1. LaTeF (P63/mmc, #194): HISS+SOC computed direct gap Eg,dir 1.623 eV
2. NaCl-type NaBr, [110]–[001] shear strain: +2.25%: r²SCAN+D3(BJ)-ATM computed direct gap Eg,dir 5.010 eV [lab value: unstrained NaBr (NaCl structure, Fm-3m): band gap = 7.5 eV (approximate value)]